Simulation summary

At the transition-state theory on rev-vdW-DF2//r2SCAN+rVV10 level, the reaction Hf(NMe2)4 → HfC8H24N4(H)* (in which the surface's O-H bond parts, with what it took from the surface in brackets; Hf(NMe2)4 = tetrakis(dimethylamido)hafnium) at a full inhibitor layer of butyltrihydroxysilane (bound by Si(nBu)(OH)3 + OH* → SiC4H11O3* + H2O; 4.2 per nm²) on amorphous HfO2 with 6.7 OH/nm² (1.19 nm² slab cell, gas phase at 10 Pa) (remark: not checked against measurements; from a constrained structure, not a true saddle; one patch of a glass that a learned potential made; the reference layer relaxed to a lower form; the top may be a constrained point on the way into the layer; with estimated vibrations) shows a log10 of the forward rate constant from the adsorbed state (s⁻¹) at 250 °C of -3.8.
At the transition-state theory on optB88-vdW//r2SCAN+rVV10 level, the reaction [C8H17S]* + HfCl4 → Cl* + [C8H17S]HfCl3 at a full inhibitor layer of 1-octanethiol (bound by OctSH → C8H17S* + ½ H2; 5.7 per nm²), less one molecule per cell, on bare Ru(0001) (1.57 nm² cell, gas at 10 Pa) (remark: not checked against measurements; from a constrained structure, not a true saddle; the products lie above the transition state; the reference layer relaxed to a lower form; the top may be a constrained point on the way into the layer; with estimated vibrations) shows a log10 of the forward rate constant from the adsorbed state (s⁻¹) at 250 °C of 1.5.
At the transition-state theory on optB88-vdW//r2SCAN+rVV10 level, the reaction Ru(tmm)(CO)3 → C7H5O3Ru* + H* (by C-H scission; Ru(tmm)(CO)3 = tricarbonyl(trimethylenemethane)ruthenium) at a full inhibitor layer of aniline (bound by aniline → C6H6N* + ½ H2; 2.7 per nm²) on bare W(110) (1.48 nm² cell, gas at 10 Pa) (remark: not checked against measurements; an unconfirmed saddle; with estimated vibrations) shows a log10 of the forward rate constant from the adsorbed state (s⁻¹) at 250 °C of -5.0.
According to transition-state theory on optB88-vdW//r2SCAN+rVV10, the reaction MoOCl4 → MoOCl3* + Cl* (opening one of the surface's Si-O bonds) on SiO2(101) (α-cristobalite, 4.9 surface Cl/nm²) (1.63 nm² slab cell, gas phase at 10 Pa) (remark: r2SCAN+rVV10 missed its lab check on sticking probabilities; a lower path may exist; with estimated vibrations) has a log10 of the forward rate constant from the adsorbed state (s⁻¹) at 250 °C of -21.5.
At the transition-state theory on rev-vdW-DF2//r2SCAN+rVV10 level, the reaction [C2H5S]* + MoCl5 → Cl* + [C2H5S]MoCl4* at a full inhibitor layer of diethyl disulfide (bound by Et2S2 → 2 C2H5S*; 2.8 per nm²) on bare TiN(100) (1.78 nm² cell, gas at 10 Pa) (remark: not checked against measurements; from a constrained structure, not a true saddle; its electronic state is in doubt; the adsorbed precursor is ionized, so this holds only at about one per cell; the top may be a constrained point on the way into the layer; with estimated vibrations) shows a log10 of the forward rate constant from the adsorbed state (s⁻¹) at 400 °C of 6.1.
According to transition-state theory on HSE06-D3(BJ)//r2SCAN+rVV10, the reaction O-[C4H12NSi]* + Mo(NtBu)2(NMe2)2 → O-Mo(NtBu)2(NMe2)* + [C4H12NSi]NMe2 (Mo(NtBu)2(NMe2)2 = bis(tert-butylimido)bis(dimethylamido)molybdenum) at a full inhibitor layer of bis(dimethylamino)dimethylsilane (bound by SiMe2(NMe2)2 + H* → SiC4H12N* + C2H7N; 1.8 per nm²), less one molecule per cell, on amorphous Al2O3 with 7.2 OH/nm² (1.11 nm² slab cell, gas phase at 10 Pa) (remark: not checked against measurements; an unconfirmed saddle; crowded by its periodic images; one patch of a glass that a learned potential made; other bonds change too; the slab has a lower form; with estimated vibrations) has a log10 of the forward rate constant from the adsorbed state (s⁻¹) at 250 °C of -7.9.